DFT (PBEsol) run on Cs4MgAs2 (space group R-3m) finished: volume = 46.8 Å³ per atom
r2SCAN meta-GGA run on (100)-oriented BaAu2InBi surface (space group I-4m2), slab thickness = 7.0 Å finished: work function = 3.68 eV
HSE06 hybrid DFT run on NbIrNi4 (space group F-43m), neutral nickel antisite on the iridium site (Ni_{Ir}), 24-atom host supercell finished: density of states within about 0.4 eV of the Fermi level = 0.615 states/eV per atom
DFT (PBEsol) run on Sc3Zr2Co2 (space group C2/m) (remark: without LO-TO splitting) finished: highest zone-center phonon = 250 cm⁻¹
vdW-DF3-opt1 run on HgZn2SeTe2 (space group P1), neutral tellurium monovacancy (V_{Te}) (site 1 of 4), vs. pure elements, 24 atoms/cell (remark: doubtful: it includes the strain energy of another functional's geometry) finished: formation energy = 1.55 eV
r2SCAN meta-GGA run on MgHg2Zn2Te5 (space group I-4m2), gold-on-magnesium substitution (Au_{Mg}), 1 of 5 replaced finished: lattice constant a = 4.475 Å, lattice constant c = 32.04 Å, mean distance from the doped site to its 4 nearest neighbours = 2.739 Å, change in volume per atom = -0.576 %
HSE06 hybrid DFT run on (010)-oriented BaPd2Ga surface (space group Pmmn), slab thickness = 13.9 Å finished: density of states within about 0.2 eV of the Fermi level = 0.391 states/eV per atom
r2SCAN+SOC run on (110)-oriented HfAlC2 surface (space group P4/mmm), slab thickness = 13.5 Å finished: density of states within about 0.2 eV of the Fermi level = 0.569 states/eV per atom
HSE06 hybrid DFT run on (11-20)-oriented MgScPd4Sn2 surface (space group R-3m), slab thickness = 4.6 Å finished: work function = 3.91 eV
HSE06 hybrid DFT run on Ga2PBi (space group I-42d), (110) surface, 10.4 Å film (remark: doubtful: it includes the strain energy of another functional's geometry) finished: surface energy = 0.53 J/m²
DFT (PBEsol) run on MgCdZnSe3 (space group Cm), neutral selenium monovacancy (V_{Se}) (next to 1 Cd, 1 Mg and 2 Zn), vs. pure elements, 36 atoms/cell finished: formation energy = 3.14 eV
PET-OMAD-S (machine-learned potential) run on YSc3In4N8 (space group R3m) finished: bulk modulus = 181 GPa
r2SCAN meta-GGA run on NiAu2 (space group I4/mmm), platinum-on-gold substitution (Pt_{Au}), 1 of 18 replaced finished: density of states within about 0.4 eV of the Fermi level = 0.819 states/eV per atom, largest spin moment on one atom = 0.781 μB
r2SCAN+rVV10 run on scandium thiophosphate (ScPS4), tin-on-scandium substitution (Sn_{Sc}) in a sheet, 1 of 6 replaced finished: electron affinity = 5.54 eV
DFT-LDA run on (10-10)-oriented Y3CuAl5 surface (space group P-62m), slab thickness = 12.0 Å finished: work function = 3.50 eV
GAM run on BeHg4Te5, (010) film, about 9 Å thick (on the ordered crystal's own axes), with S for the outermost Te finished: ionization energy = 5.27 eV